DFT (LDA) predicts that V_As^0 (site 2 of 3) in GaAl5As3Sb3 (space group Pm, no. 6) (24-atom supercell) (remark: doubtful: the moment doesn't fit the electron count, so bands are partly filled on this k-mesh) has a theoretical energy separation between the highest filled and lowest empty states of 0.000 eV.
mBEEF gives V_Sn^0 in MgZn3Sn2O8 (space group C2/m, no. 12) (28-atom supercell, referenced to the pure elements) (remark: doubtful: it includes the strain energy of another functional's geometry) an E_f of 9.74 eV.
hybrid DFT (HSE06) gives Cd substituting for Ag in YAgS2 (space group P2/m) (1 in 8) (remark: doubtful: it includes the strain energy of another functional's geometry) a substitution energy of 1.01 eV.
HISS gives Ir3Si (space group I4/mcm, no. 140) a density of states within about 0.4 eV of the Fermi energy of 0.339 states/eV per atom.
OFR2 predicts that La2Pd4InAl (space group P-3m1, no. 164) has a density of states within about 0.4 eV of the Fermi energy of 0.547 states/eV per atom.
optB88-vdW predicts that Mo_Nb (site 1 of 3) in Nb3V2C2N3 (space group P3m1, no. 156) (on 1 of 12 sublattice sites) has a density of states within about 0.4 eV of the Fermi energy of 0.490 states/eV per atom.
hybrid DFT (HSE06) predicts that La2Ni4GeP3 (space group Cmm2, no. 35) has a density of states within about 0.4 eV of the Fermi energy of 0.319 states/eV per atom.
optPBE-vdW predicts that the (100) surface of WCo2Ni (space group I-4m2) (5.3 Å film) has a vacuum work function of 4.87 eV.